Simulation summary

[rev-vdW-DF2] OH-terminated α-cristobalite SiO₂(101) with 4.9 single Si-OH groups per nm², band of the bend of OH bonded to Hf and Si (mixed with the wag of NH2 bonded to Hf and N; one mode per cell) at the reacting site after the step O-HfCl3* + N2H4 → O-HfCl2(NHNH2)* + HCl (earlier: HfCl4 binds at O-H and loses Cl as HCl), in-plane cell area of 1.6 nm² (remark: such values missed their lab check in r2SCAN+rVV10; the product may have lower forms): harmonic wavenumber = 1039 cm-1